According to r2SCAN + T-matrix and Boltzmann transport, Au on C's site in 4H-SiC (P63mc) (4H polytype, hexagonal (h) C site, charge +3, no free-carrier scattering, averaged over directions) (remark: this method missed its lab check on dopants that give free carriers; the defect's scattering is probably a little low) has a lattice thermal conductivity at 300 K for a defect concentration of 1 × 10¹⁷ cm⁻³ of 422 W/(m·K), a phononic thermal conductivity at 300 K with 1 × 10¹⁸ defects per cubic centimeter of 396 W/(m·K), a lattice thermal conductivity κ_l (300 K, 1e19 defects/cm³) of 309 W/(m·K) and a lattice thermal conductivity (LTC) with 1 × 10^20 defects/cm^3 at T = 300 K of 129 W/(m·K).